Simulation summary

melt-quenched amorphous InGaZnO4 (quench rate 3 K/ps), O atom (bonded to 1 Ga and 3 Zn; 3.46 Å from the defect) at an O vacancy holding one H (charge +1; as H on metal; the missing O was bonded to 2 In and 1 Zn; nearest metals Zn at 2.1 Å, In at 2.1 Å, In at 2.1 Å, Ga at 3.0 Å and Zn at 3.5 Å) by LAK on r2SCAN geometries (remark: such values missed their lab check; a learned potential made the glass) => ¹⁷O quadrupole coupling constant (C_Q) 3.54 MHz